{"formula": "C", "case": "B substituting for C in a sheet, 3.12% B", "xc": "LDA", "electron work function [eV]": 5.5}
{"formula": "orthorhombic TiNiSi", "sg": "Pnma", "case": "Sn substituting for Si, 1 in 8", "xc": "MACE-MPA-0 (machine-learned potential)", "substitutional energy [eV]": 1.8}
{"formula": "Ti4CdAlC2", "sg": "P-6m2", "case": "Zn substituting for Al, 1 in 4", "xc": "PBE", "a [Å]": 3.082, "lattice constant c [Å]": 14.18, "doped-site bond distance d_avg, averaged over the 12 nearest neighbours [Å]": 2.988, "lattice volume change on a per-atom basis [%]": 0.043}
{"formula": "Al1 N1 (10-10) surface", "case": "13.5 Å thick layer", "xc": "vdW-DF-cx", "conduction band minimum below the vacuum level [eV]": 2.9, "expt.": "Al1 N1 (P63mc): electron affinity = 1.9 eV"}
{"formula": "Bi2 S1 Sb6 Se1 Te10", "sg": "Pm, no. 6", "xc": "revPBE+D3(BJ)", "enthalpy of mixing ΔH_mix from the Cm end members BiSb3SeTe5 and BiSb3STe5 [meV per atom]": 1.379}
{"formula": "Al3 Co1", "sg": "Pm-3m, no. 221", "case": "Pb dopant on an Al site, site fraction 1/24", "xc": "PBE", "near-Fermi-level density of states (DOS, window half-width ≈ 0.4 eV) [states/eV per atom]": 0.465}
{"formula": "Ta5W3", "sg": "Im-3m", "xc": "PBE", "a [Å]": 6.524, "ρ [g/cc]": 17.42, "average nearest-neighbor distance [Å]": 2.825, "mean interatomic distance between tantalum and its 8 nearest neighbouring atoms [Å]": 2.825}
{"formula": "Li5 Sn2", "sg": "R-3m, no. 166", "case": "neutral Li vacancy (next to 4 Li and 4 Sn), supercell size: 28 atoms, chemical potential limit: Sn-rich", "xc": "r2SCAN", "remark": "doubtful", "formation energy E_f [eV]": 0.3}
{"formula": "Nb1 S2 Se2 W1", "sg": "P3m1, no. 156", "case": "Sb dopant on a Nb site, site fraction 1/4", "xc": "GFN1-xTB (tight binding)", "near-Fermi-level density of states (DOS, window half-width ≈ 0.4 eV) [states/eV per atom]": 0.418}
{"formula": "scotlandite (PbSO3)", "case": "(010) surface plane, 5.4 Å thick layer", "xc": "PBE+rVV10L", "remark": "doubtful: it includes the strain energy of another functional's geometry", "specific surface energy [J/m2]": 0.4}
{"formula": "Ge1 Se2 Sn1", "sg": "Pmc21, no. 26", "xc": "LDA", "orientationally averaged effective hole mass (harmonic average) [m_0]": 0.348}
{"formula": "Al2 As1 P1 (11-20) surface", "sg": "R3m, no. 160", "case": "4.0 Å thick layer", "xc": "SCAN", "conduction band minimum below the vacuum level [eV]": 3.7}